Simulation summary

According to r²SCAN molecular dynamics, the recoil ejection of SiF2 from the surface of non-crystalline SiO2 with free OH, rearranged, then with added HF at an areal density of 5.5 nm⁻² (simulated at 0 K in a 1.45 nm² cell, one trajectory: SiF2 (2 Si-O bonds to the surface, Si 2.10 Å below the highest atom) kicked as a whole along the outward normal with 19.89 eV, the departing fragment being the kicked atoms plus any ligands held on them, less any that have broken away) (remark: a learned potential made the glass) has a retarding force on the leaving fragment at 72.84 fs of 2.98 eV/Å, a retarding force on the leaving fragment at 95.34 fs of -0.39 eV/Å, a retarding force on the leaving fragment at 119.34 fs of 2.91 eV/Å and a retarding force on the leaving fragment at 152.34 fs of -0.49 eV/Å.
At the r²SCAN molecular dynamics level, the recoil ejection of ZnF from the surface of initially bare wurtzite ZnO(10-10), then modified (O replaced by 2 F: 4.5 per nm²) (kick along the outward normal to the group ZnF as a whole with ligands that it shared with its neighbours, which has 1 Zn-O, 4 Zn-F and 1 F-Zn bonds to the surface and whose Zn lies 0.88 Å below the highest atom, 1.34 nm² cell at 0 K, one trajectory after a recoil of 7.219 eV, the departing fragment being the kicked atoms with any ligands that hung on them, less any that have broken away) (remark: may be off, as the trajectory didn't conserve energy well) shows a retarding force on the leaving fragment at 14.16 fs of 2.06 eV/Å, a retarding force on the leaving fragment at 27.95 fs of 1.77 eV/Å, a retarding force on the leaving fragment at 42.36 fs of 2.16 eV/Å, a retarding force on the leaving fragment at 58.47 fs of 2.69 eV/Å, a retarding force on the leaving fragment at 79.42 fs of 1.25 eV/Å and a retarding force on the leaving fragment at 100.42 fs of 1.34 eV/Å.
According to r²SCAN molecular dynamics, the recoil ejection of RuO from the surface of (0001)-oriented ruthenium with 1.3 × 10¹⁴ oxygen atoms/cm² added to its bare surface (recoil of 10.3 eV along the outward normal given to the entire RuO group with the ligands it shares with neighbours, 9 Ru–Ru and 2 O–Ru bonds to the surface, Ru 1.09 Å beneath the top atom, cell area 0.76 nm², 0 K, one trajectory, leaving fragment counted as the kicked atoms and ligands that stayed on, excluding any that detached) has a retarding force on the leaving fragment at 14.13 fs of 4.83 eV/Å, a retarding force on the leaving fragment at 28.37 fs of 4.08 eV/Å, a retarding force on the leaving fragment at 44.06 fs of 4.00 eV/Å, a retarding force on the leaving fragment at 64.56 fs of 2.20 eV/Å, a retarding force on the leaving fragment at 88.56 fs of 1.33 eV/Å and a retarding force on the leaving fragment at 115.56 fs of 4.05 eV/Å.
According to r²SCAN molecular dynamics, the recoil ejection of HfCl from the surface of aminated monoclinic HfO2(001), with 3.8 bridging NH2 and 3.8 bridging OH per nm², then modified (added HCl: 1.9 per nm²) (single trajectory, E_recoil = 25.11 eV, HfCl with its bridging ligands kicked collectively along the outward normal, 6 Hf–O + 1 Cl–Hf bonds to the surface, Hf depth 3.18 Å below the top atom, cell area 1.06 nm², 0 K, leaving fragment = kicked atoms + ligands still attached − any lost) (remark: may be off, as the trajectory didn't conserve energy well) has a retarding force on the leaving fragment at 369.41 fs of -0.43 eV/Å, a retarding force on the leaving fragment at 423.79 fs of 1.36 eV/Å and a retarding force on the leaving fragment at 479.97 fs of 0.70 eV/Å.
At the r²SCAN molecular dynamics level, the recoil ejection of Ge from the surface of initially bare Ge(100), with buckled dimers (p(2×2)), then modified (added O: 1.6 per nm²) (kick along the outward normal to the Ge atom, which has 3 Ge-Ge and 2 Ge-O bonds to the surface and lies 0.82 Å below the highest atom, 1.28 nm² cell at 0 K, one trajectory after a recoil of 5.984 eV, the departing fragment being the kicked atoms with any ligands that hung on them, less any that have broken away) shows a retarding force on the leaving fragment at 146.99 fs of 0.76 eV/Å, a retarding force on the leaving fragment at 197.99 fs of -0.06 eV/Å and a retarding force on the leaving fragment at 257.98 fs of -0.28 eV/Å.